Compound	Space group	System	Functional	Result	measured
Ru<sub>4</sub>SnSi<sub>3</sub>	R3, rhombohedral	-	r2SCAN	density 8.887 g/cm³; mean distance to the nearest neighbour 2.437 Å; lattice constant a 6.747 Å; lattice constant c 8.633 Å; mean distance from the Sn site to its 13 nearest neighbours 2.819 Å	-
CrP	P63/mmc	-	PBE	density 5.610 g/cm³; mean distance to the nearest neighbour 2.324 Å; lattice constant a 3.076 Å; lattice constant c 5.993 Å; mean distance from the P site to its 6 nearest neighbours 2.324 Å	CrP (MnP type, Pnma): density = 5.46 g/cm³ (powder, direct density measurement)
zinc-blende manganese mononitride	-	-2% biaxial strain parallel to (110)	PBEsol	density 6.223 g/cm³; mean distance to the nearest neighbour 1.813 Å; shortest distance from N to its first shell of neighbours 1.813 Å; longest distance from N to its first shell of neighbours 1.820 Å; strain normal to the (110) plane 2.964 %	-
TiMoSe<sub>4</sub>	P-3m1, trigonal	-	rev-vdW-DF2	density 6.156 g/cm³; mean distance to the nearest neighbour 2.552 Å; lattice constant a 3.414 Å; lattice constant c 12.29 Å; mean distance from the Mo site to its 6 nearest neighbours 2.569 Å	-
Pt<sub>3</sub>Zn<sub>3</sub>Ge<sub>2</sub>	R3m, rhombohedral	-	PBEsol	density 11.87 g/cm³; mean distance to the nearest neighbour 2.491 Å; lattice constant a 4.164 Å; lattice constant c 25.91 Å; mean distance from the Ge site to its first shell of neighbours 2.743 Å	-
RuMoN<sub>2</sub>	P3m1, trigonal	-	PBE	density 9.078 g/cm³; mean distance to the nearest neighbour 2.090 Å; lattice constant a 2.903 Å; lattice constant c 11.28 Å; mean distance from the Ru site to its 6 nearest neighbours 2.244 Å	-
MgB<sub>2</sub>Br<sub>8</sub>	P-3m1, trigonal	pressure: 4 GPa	PBE+D3(BJ)	density 4.525 g/cm³; mean distance to the nearest neighbour 2.055 Å; shortest distance from Br to its first shell of neighbours 1.937 Å; longest distance from Br to its first shell of neighbours 2.040 Å; change in volume -24.47 %	-
bct indium	-	pressure: 2 GPa	PBE	density 7.277 g/cm³; mean distance to the nearest neighbour 3.303 Å; change in volume -4.779 %	In (face-centred tetragonal, I4/mmm) at ambient pressure: density = 7.3 g/cm³ (293 K)
δ′-NbN	P63/mmc	-	PBEsol	density 8.515 g/cm³; mean distance to the nearest neighbour 2.193 Å; lattice constant a 2.958 Å; lattice constant c 5.504 Å; shortest distance from Nb to another atom 2.193 Å	a = 2.97, c = 5.55 Å (δ'); NbN (phase not stated): density = 8.4 g/cm³ (298 K)
ScBAs<sub>2</sub>	Amm2, orthorhombic	-	PBEsol	density 4.923 g/cm³; mean distance to the nearest neighbour 2.147 Å; lattice constant a 17.76 Å; lattice constant b 5.588 Å; lattice constant c 5.591 Å; mean distance from the As site to its first shell of neighbours 2.012 Å	-
Na<sub>2</sub>Ga<sub>2</sub>SSe<sub>3</sub>	P3m1, trigonal	-	PBE+D3(BJ)	density 3.731 g/cm³; mean distance to the nearest neighbour 2.650 Å; lattice constant a 3.778 Å; lattice constant c 16.36 Å; mean distance from the Na site to its 4 nearest neighbours 2.852 Å	-
MgLiSn	F-43m, cubic	-	PBEsol	density 3.877 g/cm³; mean distance to the nearest neighbour 2.753 Å; lattice constant a 6.357 Å; mean distance from the Li site to its 8 nearest neighbours 2.753 Å	-
rock-salt cesium chloride	-	+1% [110] uniaxial strain	PBEsol	density 3.410 g/cm³; mean distance to the nearest neighbour 3.443 Å; shortest distance from Cs to its first shell of neighbours 3.443 Å; longest distance from Cs to its first shell of neighbours 3.451 Å; mean transverse strain -0.354 %	unstrained CsCl (halite type, Fm-3m): density = 3.23 g/cm³ (high-temperature phase)
Mn<sub>3</sub>SnC	Pm-3m, cubic	-1% biaxial strain parallel to (001)	PBE	density 8.424 g/cm³; mean distance to the nearest neighbour 2.094 Å; shortest distance from Mn to its first shell of neighbours 1.928 Å; longest distance from Mn to its first shell of neighbours 1.959 Å; strain normal to the (001) plane 0.586 %	-
GeSi<sub>5</sub>C<sub>6</sub>	P3m1, trigonal	-	PBE	density 3.661 g/cm³; mean distance to the nearest neighbour 1.903 Å; lattice constant a 3.122 Å; lattice constant c 15.32 Å; mean distance from the Ge site to its 4 nearest neighbours 1.954 Å	-
Ni<sub>2</sub>OTe	P2<sub>1</sub>/m, monoclinic	-	PBE	density 7.546 g/cm³; mean distance to the nearest neighbour 2.186 Å; lattice constant a 6.234 Å; lattice constant b 3.082 Å; lattice constant c 6.292 Å; β of the conventional cell 108.2 °	-